Simulation summary

Within r²SCAN, orthorhombic Sr3Pd2Sn9 (Immm, orthorhombic) is found to have a partial DOS of Sr 4d states at EF per eV and Sr atom of 0.33, a partial DOS of Pd 4d states at EF per eV and Pd atom of 0.25, a partial DOS of Sn 5s states at EF per eV and Sn atom of 0.081 and a partial DOS of Sn 5p states at EF per eV and Sn atom of 0.37. orthorhombic FeNi5Pt6 (Immm, orthorhombic) was studied in r²SCAN, where its partial DOS of Fe 3d states at EF per eV and Fe atom equals 0.40, its partial DOS of Ni 3d states at EF per eV and Ni atom equals 1.26 and its partial DOS of Pt 5d states at EF per eV and Pt atom equals 0.47. D022 Pd3Tl was studied in r²SCAN, where its partial DOS of Pd 4d states at EF per eV and Pd atom equals 0.27, its partial DOS of Tl 6s states at EF per eV and Tl atom equals 0.064 and its partial DOS of Tl 6p states at EF per eV and Tl atom equals 0.29. orthorhombic Ca2Au3Sn5 (Cmc2_1, orthorhombic) was studied in r²SCAN, where its partial DOS of Ca 3d states at EF per eV and Ca atom equals 0.24, its partial DOS of Au 5d states at EF per eV and Au atom equals 0.088, its partial DOS of Sn 5s states at EF per eV and Sn atom equals 0.093 and its partial DOS of Sn 5p states at EF per eV and Sn atom equals 0.37. Ni5Pd2Pt2 (C2/m) was studied in r²SCAN, where its partial DOS of Ni 3d states at EF per eV and Ni atom equals 1.38, its partial DOS of Pd 4d states at EF per eV and Pd atom equals 0.53 and its partial DOS of Pt 5d states at EF per eV and Pt atom equals 0.54. Within r²SCAN, NaCl-type cerium monosulfide is found to have a partial DOS of Ce 5d states at EF per eV and Ce atom of 0.75, a partial DOS of Ce 4f states at EF per eV and Ce atom of 0.84 and a partial DOS of S 3p states at EF per eV and S atom of 0.039. Within r²SCAN, trigonal Sc3Pd2Pt (P-3m1, trigonal) is found to have a partial DOS of Sc 3d states at EF per eV and Sc atom of 0.64, a partial DOS of Pd 4d states at EF per eV and Pd atom of 0.22 and a partial DOS of Pt 5d states at EF per eV and Pt atom of 0.21. orthorhombic PdAu2Bi (Pmmn, orthorhombic) was studied in r²SCAN, where its partial DOS of Pd 4d states at EF per eV and Pd atom equals 0.21, its partial DOS of Au 5d states at EF per eV and Au atom equals 0.087, its partial DOS of Bi 6s states at EF per eV and Bi atom equals 0.024 and its partial DOS of Bi 6p states at EF per eV and Bi atom equals 0.43.